Ge(111) with a monolayer of H (one on each outermost Ge atom), etch step (*Ge)GeCl3 + HCl(g) → *GeH + GeCl4(g) (HCl breaking the last Ge-Ge back bond), simulation box with 1.25 nm² in-plane area by r²SCAN+rVV10 => Ge-Cl distance at the transition state (a bond that the reaction forms) 2.65 Å, Ge-H distance at the transition state (a bond that the reaction forms) 1.92 Å, Cl-H distance at the transition state (a bond that the reaction breaks) 1.83 Å, Ge-Ge distance at the transition state (a bond that the reaction breaks) 2.97 Å, lower bound on the transition state's imaginary frequency 900 cm-1